Calculated properties

formula  space group  theory  remark  enthalpy of formation [eV atom⁻¹]
lithium strontium orthosilicate  I-42m  MS2  -  -2.80
NbIr2Cu  I4/mmm  DFT-PBEsol  -  -0.36
ordered CdS0.2Te0.8  Imm2  DFT-r2SCAN  -  -0.60
In4Ga2As3PSb2  P1  DFT-PBEsol  -  -0.16
LuGa2Ge2  I4/mmm  DFT-PBEsol  -  -0.16
HfTi2Ru3  P4/mmm  revTPSS  doubtful: it includes the strain energy of another functional's geometry  -0.77
AgNi2Ga  P4/mmm  RPA@PBEsol  doubtful: it includes the strain energy of another functional's geometry  -0.11
SrCaIr2Si2  P4mm  PET-OMat-S (machine-learned potential)  -  -0.77
MoW3Ir2Ni2  Fmm2  DFT-PBEsol  -  -0.13
In2Ga2N3As  Pm  DFT-r2SCAN  -  -0.11
Sc4In3N7  R3m  r2SCAN+SOC  doubtful: it includes the strain energy of another functional's geometry  -1.20
TiZnSb  P4/nmm  DFT (LDA)  -  -0.19
Sb3GaN4  P3m1  DFT-r2SCAN  doubtful  0.46
In3GaAs3P  R3m  DFT-HSE06  doubtful: it includes the strain energy of another functional's geometry  -0.34
LaPdNiZn  R3m  PET-OMat-S (machine-learned potential)  -  -0.55
BaCa2P2  P-3m1  PET-OMAD-S (machine-learned potential)  -  -1.13